Simulation summary

[r2SCAN] V5IrPt4 [P4/mmm] (remark: metallic, and in good metals electrons carry most of the heat): B/G ratio = 1.69, speed of longitudinal sound waves = 5.34 km s⁻¹, transverse speed of sound = 3.07 km s⁻¹, average speed of sound = 3.41 km s⁻¹, Debye temp. = 420 K, minimum lattice thermal conductivity = 1.1 W/(m·K)
[r2SCAN] RuSe2 [Pa-3]: B/G ratio = 1.44, speed of longitudinal sound waves = 5.96 km s⁻¹, transverse speed of sound = 3.58 km s⁻¹, average speed of sound = 3.96 km s⁻¹, Debye temp. = 452 K, minimum lattice thermal conductivity = 1.1 W/(m·K)
[r2SCAN] Ti6Sn2Sb [P-62m] (remark: metallic, and in good metals electrons carry most of the heat): B/G ratio = 2.71, speed of longitudinal sound waves = 5.30 km s⁻¹, transverse speed of sound = 2.64 km s⁻¹, average speed of sound = 2.96 km s⁻¹, Debye temp. = 330 K, minimum lattice thermal conductivity = 0.83 W/(m·K)
[r2SCAN] La2MgZn3In4 [P-4m2] (remark: metallic, and in good metals electrons carry most of the heat): B/G ratio = 1.71, speed of longitudinal sound waves = 4.08 km s⁻¹, transverse speed of sound = 2.34 km s⁻¹, average speed of sound = 2.60 km s⁻¹, Debye temp. = 270 K, minimum lattice thermal conductivity = 0.59 W/(m·K)
[r2SCAN] RhPd4 [R-3m] (remark: metallic, and in good metals electrons carry most of the heat): B/G ratio = 2.65, speed of longitudinal sound waves = 4.90 km s⁻¹, transverse speed of sound = 2.45 km s⁻¹, average speed of sound = 2.75 km s⁻¹, Debye temp. = 334 K, minimum lattice thermal conductivity = 0.91 W/(m·K)
[r2SCAN] BaBiGaO4 [P21/m]: B/G ratio = 2.34, speed of longitudinal sound waves = 3.23 km s⁻¹, transverse speed of sound = 1.68 km s⁻¹, average speed of sound = 1.88 km s⁻¹, Debye temp. = 214 K, minimum lattice thermal conductivity = 0.53 W/(m·K)
[r2SCAN] YZr3Ru4 [R-3m] (remark: metallic, and in good metals electrons carry most of the heat): B/G ratio = 2.16, speed of longitudinal sound waves = 5.55 km s⁻¹, transverse speed of sound = 2.97 km s⁻¹, average speed of sound = 3.32 km s⁻¹, Debye temp. = 378 K, minimum lattice thermal conductivity = 0.94 W/(m·K)
[r2SCAN+U] Ba4SrMn2O9 [P321]: B/G ratio = 1.97, speed of longitudinal sound waves = 5.14 km s⁻¹, transverse speed of sound = 2.83 km s⁻¹, average speed of sound = 3.15 km s⁻¹, Debye temp. = 376 K, minimum lattice thermal conductivity = 0.96 W/(m·K)
[r2SCAN] Sr3Ti2RuO9 [P-3m1]: B/G ratio = 1.78, speed of longitudinal sound waves = 7.75 km s⁻¹, transverse speed of sound = 4.39 km s⁻¹, average speed of sound = 4.89 km s⁻¹, Debye temp. = 636 K, minimum lattice thermal conductivity = 1.8 W/(m·K)
[r2SCAN] CsCuO2 [Cmcm]: B/G ratio = 2.71, speed of longitudinal sound waves = 3.48 km s⁻¹, transverse speed of sound = 1.73 km s⁻¹, average speed of sound = 1.94 km s⁻¹, Debye temp. = 207 K, minimum lattice thermal conductivity = 0.49 W/(m·K)
[r2SCAN] YNi4Ag [F-43m] (remark: metallic, and in good metals electrons carry most of the heat): B/G ratio = 2.15, speed of longitudinal sound waves = 5.31 km s⁻¹, transverse speed of sound = 2.84 km s⁻¹, average speed of sound = 3.18 km s⁻¹, Debye temp. = 394 K, minimum lattice thermal conductivity = 1.1 W/(m·K)
[r2SCAN] CaRu2CP [Cmcm] (remark: metallic, and in good metals electrons carry most of the heat): B/G ratio = 2.42, speed of longitudinal sound waves = 6.53 km s⁻¹, transverse speed of sound = 3.37 km s⁻¹, average speed of sound = 3.77 km s⁻¹, Debye temp. = 459 K, minimum lattice thermal conductivity = 1.2 W/(m·K)
[r2SCAN+U] potassium trifluoromanganate [I4/mcm]: B/G ratio = 2.47, speed of longitudinal sound waves = 5.41 km s⁻¹, transverse speed of sound = 2.77 km s⁻¹, average speed of sound = 3.10 km s⁻¹, Debye temp. = 378 K, minimum lattice thermal conductivity = 1.0 W/(m·K) [experiment: KMnF3 (cubic perovskite, Pm-3m): Debye temperature = 408.7 K (298 K, from elastic constants, from room-temperature elastic constants, Hill average, ultrasonic pulse); KMnF3 (perovskite structure, Pm-3m): longitudinal speed of sound = 5.62 km/s (polycrystal), transverse speed of sound = 3.08 km/s (polycrystal)]
[r2SCAN] Nb6W [R-3] (remark: metallic, and in good metals electrons carry most of the heat): B/G ratio = 6.67, speed of longitudinal sound waves = 4.79 km s⁻¹, transverse speed of sound = 1.69 km s⁻¹, average speed of sound = 1.92 km s⁻¹, Debye temp. = 220 K, minimum lattice thermal conductivity = 0.67 W/(m·K)
[r2SCAN] Sc4Si3 [I-43d] (remark: metallic, and in good metals electrons carry most of the heat): B/G ratio = 1.58, speed of longitudinal sound waves = 7.18 km s⁻¹, transverse speed of sound = 4.21 km s⁻¹, average speed of sound = 4.67 km s⁻¹, Debye temp. = 515 K, minimum lattice thermal conductivity = 1.2 W/(m·K)
[r2SCAN] Ag5Zn6Ga [Immm] (remark: metallic, and in good metals electrons carry most of the heat): B/G ratio = 4.48, speed of longitudinal sound waves = 3.82 km s⁻¹, transverse speed of sound = 1.58 km s⁻¹, average speed of sound = 1.79 km s⁻¹, Debye temp. = 214 K, minimum lattice thermal conductivity = 0.62 W/(m·K)
[r2SCAN] VRhIrGa [I-4m2] (remark: metallic, and in good metals electrons carry most of the heat): B/G ratio = 2.60, speed of longitudinal sound waves = 5.44 km s⁻¹, transverse speed of sound = 2.74 km s⁻¹, average speed of sound = 3.08 km s⁻¹, Debye temp. = 383 K, minimum lattice thermal conductivity = 1.1 W/(m·K)
[r2SCAN] Y3RuIr2 [P-3m1] (remark: metallic, and in good metals electrons carry most of the heat): B/G ratio = 2.28, speed of longitudinal sound waves = 4.49 km s⁻¹, transverse speed of sound = 2.36 km s⁻¹, average speed of sound = 2.64 km s⁻¹, Debye temp. = 291 K, minimum lattice thermal conductivity = 0.70 W/(m·K)
[r2SCAN] Sc2CoGa [P4/mmm] (remark: metallic, and in good metals electrons carry most of the heat): B/G ratio = 1.49, speed of longitudinal sound waves = 5.78 km s⁻¹, transverse speed of sound = 3.44 km s⁻¹, average speed of sound = 3.81 km s⁻¹, Debye temp. = 439 K, minimum lattice thermal conductivity = 1.1 W/(m·K)
[r2SCAN] LaNb2Ge2 [I4/mmm] (remark: metallic, and in good metals electrons carry most of the heat): B/G ratio = 2.27, speed of longitudinal sound waves = 5.01 km s⁻¹, transverse speed of sound = 2.64 km s⁻¹, average speed of sound = 2.95 km s⁻¹, Debye temp. = 319 K, minimum lattice thermal conductivity = 0.76 W/(m·K)
[r2SCAN] NiRh4ZnGa2 [P4/mmm] (remark: metallic, and in good metals electrons carry most of the heat): B/G ratio = 2.23, speed of longitudinal sound waves = 5.68 km s⁻¹, transverse speed of sound = 3.01 km s⁻¹, average speed of sound = 3.36 km s⁻¹, Debye temp. = 424 K, minimum lattice thermal conductivity = 1.2 W/(m·K)
[r2SCAN] MgFeAl4 [Pmma] (remark: metallic, and in good metals electrons carry most of the heat): B/G ratio = 1.71, speed of longitudinal sound waves = 6.72 km s⁻¹, transverse speed of sound = 3.86 km s⁻¹, average speed of sound = 4.28 km s⁻¹, Debye temp. = 506 K, minimum lattice thermal conductivity = 1.3 W/(m·K)
[r2SCAN+rVV10] Y5Al2Sb2 [Cmce] (remark: metallic, and in good metals electrons carry most of the heat): B/G ratio = 1.92, speed of longitudinal sound waves = 4.72 km s⁻¹, transverse speed of sound = 2.61 km s⁻¹, average speed of sound = 2.91 km s⁻¹, Debye temp. = 288 K, minimum lattice thermal conductivity = 0.61 W/(m·K)
[r2SCAN] TiZnSn [Amm2] (remark: metallic, and in good metals electrons carry most of the heat): B/G ratio = 1.93, speed of longitudinal sound waves = 4.86 km s⁻¹, transverse speed of sound = 2.69 km s⁻¹, average speed of sound = 3.00 km s⁻¹, Debye temp. = 343 K, minimum lattice thermal conductivity = 0.84 W/(m·K)
[r2SCAN] Ca2Au4Al3Ge [P-4m2] (remark: metallic, and in good metals electrons carry most of the heat): B/G ratio = 3.34, speed of longitudinal sound waves = 3.80 km s⁻¹, transverse speed of sound = 1.76 km s⁻¹, average speed of sound = 1.98 km s⁻¹, Debye temp. = 217 K, minimum lattice thermal conductivity = 0.55 W/(m·K)
[r2SCAN] Y2Zr3Ni2 [C2/m] (remark: metallic, and in good metals electrons carry most of the heat): B/G ratio = 2.54, speed of longitudinal sound waves = 4.35 km s⁻¹, transverse speed of sound = 2.21 km s⁻¹, average speed of sound = 2.47 km s⁻¹, Debye temp. = 264 K, minimum lattice thermal conductivity = 0.62 W/(m·K)
[r2SCAN] PdAgAuAl [P4mm] (remark: metallic, and in good metals electrons carry most of the heat): B/G ratio = 3.64, speed of longitudinal sound waves = 4.04 km s⁻¹, transverse speed of sound = 1.81 km s⁻¹, average speed of sound = 2.05 km s⁻¹, Debye temp. = 242 K, minimum lattice thermal conductivity = 0.68 W/(m·K)
[r2SCAN] YScIr [Pnma] (remark: metallic, and in good metals electrons carry most of the heat): B/G ratio = 4.99, speed of longitudinal sound waves = 3.82 km s⁻¹, transverse speed of sound = 1.52 km s⁻¹, average speed of sound = 1.72 km s⁻¹, Debye temp. = 183 K, minimum lattice thermal conductivity = 0.49 W/(m·K)
[r2SCAN] TiPS [Immm] (remark: metallic, and in good metals electrons carry most of the heat): B/G ratio = 1.37, speed of longitudinal sound waves = 7.91 km s⁻¹, transverse speed of sound = 4.81 km s⁻¹, average speed of sound = 5.32 km s⁻¹, Debye temp. = 636 K, minimum lattice thermal conductivity = 1.6 W/(m·K)
[r2SCAN] NiRh2Zn [I-4m2] (remark: metallic, and in good metals electrons carry most of the heat): B/G ratio = 2.67, speed of longitudinal sound waves = 5.57 km s⁻¹, transverse speed of sound = 2.78 km s⁻¹, average speed of sound = 3.12 km s⁻¹, Debye temp. = 398 K, minimum lattice thermal conductivity = 1.1 W/(m·K)
[r2SCAN] LiMgAuSn [F-43m] (remark: metallic, and in good metals electrons carry most of the heat): B/G ratio = 3.53, speed of longitudinal sound waves = 3.51 km s⁻¹, transverse speed of sound = 1.59 km s⁻¹, average speed of sound = 1.79 km s⁻¹, Debye temp. = 203 K, minimum lattice thermal conductivity = 0.54 W/(m·K)
[r2SCAN] La3PdZn3 [Imm2] (remark: metallic, and in good metals electrons carry most of the heat): B/G ratio = 4.95, speed of longitudinal sound waves = 2.94 km s⁻¹, transverse speed of sound = 1.17 km s⁻¹, average speed of sound = 1.33 km s⁻¹, Debye temp. = 135 K, minimum lattice thermal conductivity = 0.34 W/(m·K)